| formula | symmetry | system | functional | remark | E_surf [J/m²] |
|---|---|---|---|---|---|
| SnZnAsP(121) surface | I2_12_12_1 | - | r²SCAN+rVV10 | - | 0.91 |
| SnCo(100) surface | P2_13 | - | DFT-r2SCAN | - | 0.60 |
| SnBa3N(21-30) surface | P6_3/mmc | - | r²SCAN+rVV10 | - | 0.59 |
| MgZr3Zn4 | I4/mmm | (314) surface | DFT-r2SCAN | - | 1.71 |
| CaGa2SnN4 | I-42m | (110) surface | DFT-r2SCAN | - | 1.35 |
| In2PtCa(010) surface | Cmcm | - | DFT-r2SCAN | - | 0.82 |
| AlYSe3(20-1) surface | Pm | - | r²SCAN+rVV10 | may be polar | 0.44 |
| MnAg2GeS4(110) surface | I-4 | - | DFT-r2SCAN | - | 0.63 |
| SrCoN | P42/mmc | (104) surface | DFT-r2SCAN | - | 1.10 |
| Tc2WSi(211) surface | Fm-3m | - | DFT-r2SCAN | - | 2.96 |
| NbTi2Si(100) surface | P4_2/n | - | DFT-PBEsol | - | 2.33 |
| Zn3Pa(20-21) surface | P6_3/mmc | - | DFT-r2SCAN | - | 1.46 |
| Y2Si2O7 | P21/m | (011) surface | DFT-r2SCAN | - | 1.17 |
| Ga2SiSe(101) surface | I-42d | - | DFT-r2SCAN | may be polar | 0.85 |
| bismuth copper oxysulfide(114) surface | P4/nmm | - | DFT-r2SCAN | - | 0.60 |
| CoMnPrSi2(104) surface | I-4m2 | - | DFT-r2SCAN | - | 1.52 |
| MgSb2P2O10H2(1-11) surface | P1 | - | DFT-r2SCAN | may be polar | 0.60 |
| Cd2MnTe3 | P3m1 | (01-13) surface | DFT-r2SCAN | - | 0.34 |
| MoIrSi | Pnma | (112) surface | DFT-r2SCAN | - | 2.39 |
| AgGa(SeO4)2 | C2/m | (112) surface | r²SCAN+rVV10 | - | 0.50 |
| La8Ge5Te(101) surface | I-4 | - | DFT-r2SCAN | - | 0.93 |
| Ti4Mn3CaO12(100) surface | Im-3 | - | DFT-r2SCAN | - | 2.43 |
| AlK3O3(11-1) surface | C2/m | - | DFT-r2SCAN | - | 0.39 |
| Ga3Fe5Ge2(110) surface | Cmcm | - | DFT-r2SCAN | - | 1.51 |
| Cu3AsS4 | I-42m | (110) surface | DFT-r2SCAN | - | 0.38 |
| CrMnSi2 | P21 | (10-1) surface | DFT-r2SCAN | - | 2.04 |
| sulvanite VCu3S4(111) surface | P-43m | - | r²SCAN+rVV10 | may be polar | 0.83 |
| Ta2HfB6(30-32) surface | P6/mmm | - | DFT-r2SCAN | - | 2.19 |
| AlB2-type magnesium diboride(11-22) surface | - | - | DFT-r2SCAN | - | 1.99 |
| Ti2Ba3O7(001) surface | I4/mmm | - | DFT-r2SCAN | - | 0.40 |
| Pd6FeTa(100) surface | P4/mmm | - | DFT-r2SCAN | - | 2.01 |
| pyrochlore Ru2In2O7(331) surface | - | - | DFT-r2SCAN | may be polar | 1.47 |